DFT results

CaCu3Mn3RuO12 in R-3, #148 was studied in r2SCAN+U, where its Cu local moment equals -0.62 μ_B, its Mn local moment equals 2.90 μ_B and its Ru local moment equals 1.32 μ_B.

Cu3PO4 (copper(I) phosphate) in I-42m, #121 was studied in DFT-HSE06, where its calculated energy gap equals 1.29 eV.

ScCoGe3 in Cmmm, #65 was studied in DFT-r2SCAN, where its reflectance at 450 nm equals 48 %, its reflectance at 550 nm equals 51 %, its reflectance at 633 nm equals 49 % and its reflectance at 650 nm equals 49 %.

Sc6OsTe2 in P-62m was studied in DFT-r2SCAN, where its average Bader volume per Sc atom equals 13.7 Å3, its average Bader volume per Os atom equals 41.3 Å3 and its average Bader volume per Te atom equals 38.2 Å3.

Within r2SCAN+rVV10, ordered Rb2Te0.8S0.2 in I4/m, #87 is found to have a 4p orbital population per Rb atom (occupied states) of 6.0, an occupied Rb 4p band center relative to the valence band maximum of -10.85 eV, a 5s orbital population per Te atom (occupied states) of 1.8, an occupied Te 5s band center relative to the valence band maximum of -8.59 eV, a 5p orbital population per Te atom (occupied states) of 5.4 and an occupied Te 5p band center relative to the valence band maximum of -0.24 eV.

Within DFT-r2SCAN, Ga7Sn6 in R-3m, #166 is found to have a formation enthalpy of 0.20 eV per atom.

Mo3Cr in Fm-3m, #225 was studied in DFT-r2SCAN, where its small-sphere absorption in water over the 400–700 nm range equals 8.1 μm²/μm³ and its small-sphere absorption in water over the 700–1350 nm range equals 3.2 μm²/μm³.

ordered Ba0.25Sr0.75Au in Im-3m, #229 was studied in DFT-r2SCAN, where its shortest Ba–Au distance equals 3.34 Å and its shortest Sr–Au distance equals 3.34 Å.

Within r2SCAN+rVV10, NaScSn2Cl8 in P2/m, #10 is found to have an energy above hull (E_hull) of 47 meV/atom, a cohesive energy Ec of 3.66 eV per atom, a D_calc of 2.99 g/cm^3 and a ΔHf (incl. SOC) of -1.755 eV per atom.

Nb12O29(SeO4) in C2, #5 was studied in DFT-r2SCAN, where its average net Bader charge per Nb atom equals 2.91 e, its average net Bader charge per Se atom equals 3.04 e and its average net Bader charge per O atom equals -1.15 e.

Ba2NiAuN in P4/mmm, #123 was studied in DFT-r2SCAN, where its calculated energy gap equals 0.00 eV.

YMgAl in P63/mmc, #194 was studied in DFT-r2SCAN, where its electric field gradient Vzz at Y equals -4.61 ×10²¹ V/m², its Y quadrupolar asymmetry parameter ηQ equals 0.00, its electric field gradient Vzz at Mg equals 0.09 ×10²¹ V/m², its Mg quadrupolar asymmetry parameter ηQ equals 0.00, its Mg quadrupolar coupling constant CQ (absolute value) equals 0.441 MHz and its highest zero-field quadrupole resonance frequency of the Mg nuclei equals 0.132 MHz.

Within DFT-r2SCAN, CoGe in P6/mmm is found to have a hyperbolic spectral bandwidth Δ(ħω) of 0.65 eV and an absorptive part ε2 of the interband dielectric function averaged from 800 to 2500 nm of 17.

Y4RhSn8 in Pmm2, #25 was studied in DFT-r2SCAN, where its intraband plasma frequency equals 3.58 eV, its rms band velocity at the Fermi level equals 5.34 ×10⁵ m/s, its interconnect figure of merit ρλ equals 21.7 ×10⁻¹⁶ Ω m², its minimum unscreened plasma frequency equals 2.30 eV, its max. plasma freq. equals 4.33 eV and its figure of merit ρλ along the optimal transport axis equals 14.9 ×10⁻¹⁶ Ω m².

trirutile zinc tantalate was studied in DFT-r2SCAN, where its modulus of elasticity in shear equals 90.6 GPa, its Young modulus equals 237 GPa, its Poisson's ratio ν equals 0.31, its D_calc equals 8.42 g/cm^3, its incompressibility K equals 204 GPa and its universal anisotropy index A^U equals 1.1.

CaPo in Fm-3m was studied in r2SCAN+rVV10, where its VB1–VB2 splitting equals 0.00 eV.

Within r2SCAN+U, Na4Fe2O5 in P21/c, #14 is found to have a band-gap shift per unit pressure of 20.4 meV/GPa, a calculated ∂Eg/∂(ln V) of -1.31 eV, a calculated logarithmic volume derivative of the minimum direct bandgap of -0.83 eV, a d ln M/d ln V of 0.04 and an incompressibility K of 64.4 GPa.

β-K2Hg3Ge2S8 was studied in r2SCAN+rVV10, where its band-gap shift per unit pressure equals -95.2 meV/GPa, its calculated ∂Eg/∂(ln V) equals 2.29 eV, its calculated logarithmic volume derivative of the minimum direct bandgap equals 3.44 eV and its incompressibility K equals 24.1 GPa.

Within DFT-r2SCAN, KBi(IO3)3(OH) in P-1, #2 is found to have an electron effective mass of 1.70 mₑ.

Y10Ge3Sb3 in P-62m, #189 was studied in DFT-r2SCAN, where its unscreened plasma energy of the conduction electrons equals 2.17 eV, its unscreened plasma energy (minimum over polarisation directions) equals 2.05 eV, its lowest bulk plasmon energy equals 14.62 eV, its total solar absorptance of an opaque surface equals 55 %, its luminous transmittance of a 10 nm thick film equals 34 % and its hyperbolic spectral bandwidth Δ(ħω) equals 0.00 eV.

YPd7 in Fm-3m, #225 was studied in DFT-r2SCAN, where its real part of the dielectric function at 633 nm equals -5.8 and its optical dielectric constant (imaginary part, 633 nm) equals 13.

Within DFT-r2SCAN, pyrochlore gadolinium stannate is found to have an average Bader volume per Gd atom of 14.5 Å3, an average Bader volume per Sn atom of 10.0 Å3 and an average Bader volume per O atom of 13.5 Å3.

Within DFT-r2SCAN, LaMg16Al12 in I-43m, #217 is found to have an average net Bader charge per La atom of 0.98 e, an average net Bader charge per Mg atom of 1.36 e and an average net Bader charge per Al atom of -1.89 e.

Rb3IrH6 in Fm-3m, #225 was studied in r2SCAN + spin-orbit coupling, where its spin-orbit split-off energy equals 0.62 eV, its SOC-induced valence-band spin splitting equals 0.00 meV, its spin-splitting parameter α of the valence band equals 0.00 eV Å, its spin-orbit-induced spin splitting in the conduction band equals 0.00 meV and its linear spin-splitting coefficient of the conduction band equals 0.00 eV Å.

Ni8GaB2 in C2/m, #12 was studied in DFT-r2SCAN, where its reflectance at 450 nm equals 52 %, its reflectance at 550 nm equals 58 %, its reflectance at 633 nm equals 62 % and its reflectance at 650 nm equals 63 %.

Ti4MoMn5 in P4/mmm, #123 was studied in DFT-r2SCAN, where its Ti-3d N(EF) per eV per Ti atom equals 0.41, its Mo-4d N(EF) per eV per Mo atom equals 0.17 and its Mn-3d N(EF) per eV per Mn atom equals 0.60.

LiEr2(SO4)2F3 in Pbcn, #60 was studied in r2SCAN shifted to the HSE06 gap, where its refractive index along the a axis at 589 nm equals 1.64, its index of refraction along b at a wavelength of 589 nm equals 1.64 and its refractive index nc at 589 nm equals 1.63.

TlY(SeO4)2 in C2/m, #12 was studied in DFT-r2SCAN, where its m*h (20° off [10−1]) equals 2.1 mₑ, its effective hole mass parallel to b equals 3.3 mₑ and its m*h (16° off [101]) equals 6.7 mₑ.

Within r2SCAN+rVV10, AuGe2Te2 in C2/c, #15 is found to have a N(EF) including spin-orbit coupling of 0.30 per eV per atom.

Ag3AuIn3O8 in P-1 was studied in DFT-r2SCAN, where its hole effective mass mh* at 5° from [100] equals 0.59 mₑ, its effective mass of holes at 18° to the c-axis equals 1.1 mₑ and its hole effective mass at 5° from the normal to the ac plane equals 4.7 mₑ.

Within DFT-r2SCAN, Rh3Se2 in C2/c, #15 is found to have an intraband plasma frequency of 2.45 eV, an rms band velocity at the Fermi level of 2.36 ×10⁵ m/s, an interconnect figure of merit ρλ of 21.1 ×10⁻¹⁶ Ω m², a minimum unscreened plasma frequency of 2.23 eV, a max. plasma freq. of 2.79 eV and a figure of merit ρλ along the optimal transport axis of 15.8 ×10⁻¹⁶ Ω m².

Within DFT-HSE06, Co3RhTe8 in C2/m, #12 is found to have a calculated energy gap including spin-orbit interaction of 0.00 eV.